DFT results

At the r2SCAN level, Ti₃O₂NF₃ in Cmmm shows a photon-energy span of the optically clear window above the lowest-lying plasmon mode of 0.78 eV, a width of the spectral range with hyperbolic behavior of 0.61 eV, a chroma C* of 31, a L* value of 57, a CIELAB a* of 12 and a color coordinate b* of 29. At the r2SCAN level, Sr3V2MoO9 in P4/mmm shows a photon-energy span of the optically clear window above the lowest-lying plasmon mode of 1.06 eV, a width of the spectral range with hyperbolic behavior of 0.66 eV, a chroma C* of 24, a L* value of 44, a CIELAB a* of 21 and a color coordinate b* of 10. At the r2SCAN level, YB₂C₂ in P4/mbm shows a photon-energy span of the optically clear window above the lowest-lying plasmon mode of 0.00 eV, a width of the spectral range with hyperbolic behavior of 0.13 eV, a chroma C* of 18, a L* value of 57, a CIELAB a* of 16 and a color coordinate b* of 8. According to r²SCAN+rVV10, Zr₄Mg₃N₇ in C2/m has a photon-energy span of the optically clear window above the lowest-lying plasmon mode of 1.14 eV, a width of the spectral range with hyperbolic behavior of 0.00 eV, a chroma C* of 14, a L* value of 53, a CIELAB a* of -4 and a color coordinate b* of -13. At the r²SCAN+rVV10 level, ScMg₂S₃ in P3̄m1 shows a photon-energy span of the optically clear window above the lowest-lying plasmon mode of 0.23 eV, a width of the spectral range with hyperbolic behavior of 0.91 eV, a chroma C* of 10, a L* value of 42, a CIELAB a* of -2 and a color coordinate b* of -10. According to r2SCAN, NdLa₂Te₃ in P6̄2m has a photon-energy span of the optically clear window above the lowest-lying plasmon mode of 0.42 eV, a width of the spectral range with hyperbolic behavior of 0.00 eV, a chroma C* of 8, a L* value of 55, a CIELAB a* of 0.00 and a color coordinate b* of -8. At the r2SCAN level, CaMoO3 in Pnma shows a photon-energy span of the optically clear window above the lowest-lying plasmon mode of 1.35 eV, a width of the spectral range with hyperbolic behavior of 1.04 eV, a chroma C* of 61, a L* value of 64, a CIELAB a* of 4 and a color coordinate b* of 60. According to r2SCAN, In₅SnO₁₂H₆ in P1 has a photon-energy span of the optically clear window above the lowest-lying plasmon mode of 3.29 eV, a width of the spectral range with hyperbolic behavior of 0.06 eV, a chroma C* of 15, a L* value of 21, a CIELAB a* of -4 and a color coordinate b* of -15.